First-principles data

* cesium rubidium protactinium oxide (Cs2RbPa2O7) (I4/mmm, no. 139): r2SCAN electronic density of states N(EF) with SO coupling 0.31 per eV per atom
* FeAsTe (P2_1/c, no. 14): GW (G0W0 from r2SCAN) computed smallest valence-to-conduction band separation at the same k-point 1.04 eV, spectral weight of the quasiparticle peak at the VBM 0.67, Z_CBM 0.69, computed band gap with SOC 0.97 eV, computed spin-orbit-corrected direct band-gap energy 1.03 eV
* La2Ga2Sn (P4/mbm): r2SCAN intensity reflection coefficient at 450 nm 55 %, intensity reflection coefficient at 550 nm 57 %, intensity reflection coefficient at 633 nm 59 %, intensity reflection coefficient at 650 nm 58 %
* tin niobium fluoride (SnNbF7) (P2_1/m, no. 11): r2SCAN+rVV10 shifted to the HSE06 gap long-wavelength refractive index 1.79, electronic dielectric constant 3.21, refractive index at 589 nm 1.83, long-wavelength Δn 0.015, double refraction for 589 nm light 0.016, Abbe number (νd) 29
* ScGeO (P4/nmm, no. 129): r2SCAN intensity reflection coefficient at 450 nm 60 %, intensity reflection coefficient at 550 nm 59 %, intensity reflection coefficient at 633 nm 56 %, intensity reflection coefficient at 650 nm 54 %
* olivine LiScGeO4: r2SCAN shifted to the HSE06 gap long-wavelength refractive index 1.81, electronic dielectric constant 3.29, refractive index at 589 nm 1.84, long-wavelength Δn 0.028, double refraction for 589 nm light 0.029, Abbe number (νd) 46
* C17H15BrO4 (Pc, no. 7): r2SCAN+rVV10 principal component of the electric field gradient at the bromine site 76.3 ×10²¹ V/m², Br-site field-gradient asymmetry parameter 0.11, absolute value of eQV_zz/h at the bromine nucleus 569 MHz, position of the highest-frequency peak in the bromine NQR spectrum 285 MHz
* Ca5Ge2As6 (Pbam): r2SCAN density of states effective mass for electrons 0.19 m0, NC (300 K) 2e+18 cm^-3, energy of the next conduction band above the lowest one 0.18 eV, mh 0.42 m0, valence band DOS mass 1.4 m0, NV (300 K) 4.1e+19 cm^-3
* sodium perchlorate (NaClO4) (Pnma, no. 62): r2SCAN formation energy relative to the convex hull 83 meV per atom, cohesive energy of the solid 2.92 eV atom⁻¹, density 2.67 g/cm^3 [experimental value: NaClO4 (Cmcm): cohesive energy 2.818 eV per atom, density 2.52 g/cm³ (298 K)]
* Cs8Sb2Se (Immm, no. 71): r2SCAN+rVV10 formation energy from the elements -0.77 eV atom⁻¹
* CrVO4-type titanium(III) phosphate: r2SCAN+U shifted to the HSE06 gap long-wavelength refractive index 1.81, electronic dielectric constant 3.28, refractive index at 589 nm 1.84, long-wavelength Δn 0.124, double refraction for 589 nm light 0.137, Abbe number (νd) 36
* barium silver nitride (Ba6Ag16N) (Im-3m, no. 229): r2SCAN formation energy from the elements -0.24 eV atom⁻¹
* Ca10(O2)(PO4)6 (P-3, no. 147): r2SCAN shifted to the HSE06 gap absorption threshold for vertical transitions at α = 1 μm⁻¹ 6.82 eV, computed optical absorption onset relative to Eg 1.73 eV, absorption threshold for vertical transitions at α = 10 μm⁻¹ 7.71 eV, α at 589 nm (direct transitions only) 0.00 per μm, maximum theoretical PV efficiency for a 0.5-micrometer-thick absorber (direct absorption only) 0.0 %
* FrTlSb (C2/m): r2SCAN+rVV10 shifted to the HSE06 gap computed optical absorption onset relative to Eg 0.19 eV, absorption threshold for vertical transitions at α = 10 μm⁻¹ 0.89 eV, α at 589 nm (direct transitions only) 15 per μm, maximum theoretical PV efficiency for a 0.5-micrometer-thick absorber (direct absorption only) 15.5 %
* germanium(IV) sulfate (Ge(SO4)2) (R3, no. 146): r2SCAN + spin-orbit coupling magnitude of the valence-band spin splitting 4 meV, conduction-electron spin splitting 0.00 meV
* Pt4AuIn (P21/m): r2SCAN cell volume per atom 16.3 Å^3/atom